Simulation summary

TiAl (space group P4/mmm), L10 structure, in compression along [100], other stresses relaxed / RPBE / true compressive stress (at 0.8% compressive strain) 0.87 GPa / true compressive stress (at 2% compressive strain) 1.98 GPa / true compressive stress (at 4% compressive strain) 3.58 GPa / true compressive stress (at 6% compressive strain) 5.28 GPa / true compressive stress (at 8% compressive strain) 6.97 GPa / true compressive stress (at 10% compressive strain) 8.34 GPa
GaSb (space group F-43m), in compression along [111], other stresses relaxed / DFT-r2SCAN (remark: past the first instability in r2SCAN) / true compressive stress (at 16% compressive strain) 14.6 GPa / true compressive stress (at 18% compressive strain) 15.5 GPa / true compressive stress (at 20% compressive strain) 15.1 GPa